First-principles data

Within PBE, zincblende GaP in F-43m (+0.75% biaxial strain in the (001) plane) is found to have a hole effective mass (harmonic mean over directions) of 0.208 mₑ. Experimentally, unstrained GaP (sphalerite, F-43m) has a hole mass of 0.67 m_e.